According to r²SCAN, tetragonal NbP (#109) has a mean phonon frequency of 273 cm-1, a Debye temperature of the mean phonon frequency of 524 K, a widest phonon gap of 31 cm-1, a zero point energy of 50.8 meV/atom and an isochoric specific heat at 298 K of 0.346 J/(g K).